Computed values

According to HSE06 on r2SCAN geometries, the shifted antiphase boundary on (110) in cubic gallium(III) phosphide in F-43m (laterally displaced from the ideal structure) (remark: not checked against measurements) has a fault energy per unit area of 801 mJ/m².